DFT results

* Ra2PBr [R-3m]: r2SCAN+rVV10 energy separation between the two highest valence bands 0.00 eV
* CaY2Ru [P4/mmm, tetragonal]: r²SCAN electric field gradient (EFG) V_zz at ruthenium nuclei 4.32 ×10²¹ V/m², (V_xx − V_yy)/V_zz at the Ru site 0.00, absolute value of the nuclear quadrupole coupling constant of ruthenium 48.0 MHz, highest ν_NQR(Ru) 14.4 MHz
* SmYO2(O2) [Cm, monoclinic]: r²SCAN hole effective mass along the b axis 0.99 mₑ, effective mass of holes at 11° to the bc-plane normal 1.4 mₑ, effective hole mass along a direction tilted 11° from the c axis 3.2 mₑ
* Yb2Ni21B6 [Fm-3m]: r²SCAN formation energy from the elements -0.3 eV/atom